SrIn2P2 in R-3m, rhombohedral was studied in hybrid DFT (HSE06), where its calculated band gap equals 0.9 eV. Within HSE06+D3(BJ), As2OSeS in P1, triclinic is found to have a bulk modulus of 21 GPa.